Co3Cu3Al2 [R-3m, No. 166], (10-10) surface plane, 4.7 Å film | GGA-PBE | net spin moment 0.45 μB/atom
SnOS [P2_13, No. 198], (001) surface plane, 11.5 Å film | GGA-PBE (remark: doubtful: it includes the strain energy of another functional's geometry) | surface energy σ 0.53 J/m2
TiPtSe3Te, sheet | PET-MAD-S 1.6 (machine-learned potential) | ΔHf -0.75 eV atom⁻¹
RhF3 [R-3c, No. 167], (11-20) surface plane, 7.3 Å film | GGA-PBEsol | surface energy σ 1.23 J/m2